Computed values

LAK predicts that CrGeO3 in R-3 has a largest atomic spin magnetic moment of 2.769 μ_B.